Calculated properties

Task: estimate the binary-encounter-Bethe (BEB) theory on G0W0 levels//ωB97X-D3(BJ) result for gaseous MoO2ClBr (name: bromochlorodioxomolybdenum) (remark: not checked against measurements).
Answer: total electron-impact ionization cross section at 100 eV 13.8 Å², total electron-impact ionization cross section at 200 eV 11.2 Å², total electron-impact ionization cross section at 500 eV 6.71 Å² and total electron-impact ionization cross section at 1000 eV 4.10 Å²

Task: estimate the PBEsol on HSE06 geometries result for the (Al(Y) + Ge(Y)) complex in cubic Y₂O₃ (charge 0, spin 1/2, on the Y site with 6 O at a mean 2.28 Å and the Y site with 6 O at a mean 2.28 Å, about C1 symmetry, nucleus: Ge with 3 O at 1.82 to 1.89 Å, part of the defect and with the most spin) (remark: this charge is never the stable one; the isotropic part lacks core polarization).
Answer: isotropic component of the germanium-73 hyperfine tensor -742 MHz and uniaxial part (A∥ − A_iso)/2 of the Ge-73 hyperfine tensor -13.6 MHz

Q: What does HISS give for a Co(In) center in bixbyite In₂O₃ (on the In site with 6 O neighbours at a mean 2.18 Å, net spin 1 μB at charge +1 and 2 μB at charge 0, in a metastable form at charge 0) (remark: a lower electronic state was found)?
A: The configuration coordinate displacement ΔQ for the +1/0 transition is 2.43 amu^½ Å and the maximum displacement of any atom between the q = +1 and q = 0 geometries is 0.28 Å.

Q: What does r²SCAN+rVV10//rev-vdW-DF2 give for adsorbed Al(CH₃)₃ on IrAl(110) (mixed Al/Ir termination, CH₃ precoverage 7.8 nm⁻²) (1.02 nm² cell) (remark: the same calculation in rev-vdW-DF2 missed its lab check on clean surfaces; an adsorbed state may be short-lived)?
A: The Ead (negative = bound) is -0.56 eV.

Q: What does r²SCAN give for InGaZnO₄:As (R3m, 11.1% substitution on the Ga site, [As] = 1.4×10²¹ cm⁻³) (crystal with Ga and Zn in separate layers, periodic array of neutral dopants, at the undoped r2SCAN lattice, site symmetry m, no spin-orbit coupling) (remark: not checked against measurements; another form is close in energy, and other methods may prefer it; one dopant per cell can't show mixed charge states)?
A: The number of itinerant carriers in the host bands per dopant is 0.00.

Q: What does GGA-PBEsol give for S migration along the Σ5 (310)[001] symmetric tilt grain boundary in fcc Au (remark: the same calculation in r2SCAN missed its lab check; may depend on the cell's width)?
A: The migration energy of the S–vacancy pair on Au sites along [1-30] is 0.81 eV.

Task: estimate the harmonic transition-state theory on optB88-vdW//rev-vdW-DF2 result for the elementary step MoO₂I₂* → MoOI₂* + O* on NH-covered Mo(321) with 12.6 preadsorbed NH per nm² (1.11 nm² cell) (remark: the same calculation in rev-vdW-DF2 missed its lab check on clean surfaces' barriers; it may split as it lands; the barrier may be too high, as the path starts above the reactants' lowest state; the layer rearranges into a higher form than its reference, and a lower one may exist; may be too fast, as any rise to the separated fragments isn't counted).
Answer: base-10 logarithm of the forward reaction rate constant in s⁻¹ at 200 °C 0.3, base-10 logarithm of the forward reaction rate constant in s⁻¹ at 300 °C 2.4 and base-10 logarithm of the forward reaction rate constant in s⁻¹ at 400 °C 3.8

Q: What does PBE0-D3(BJ)//ωB97X-D3(BJ) give for the reactant complex of the gas-phase protolysis Sc(N(CH3)2)3 + HI → Sc(N(CH3)2)2I + HN(CH3)2 (singlet) (remark: not checked against measurements)?
A: The ΔH_298 with respect to the isolated reactants is -41.5 kJ/mol.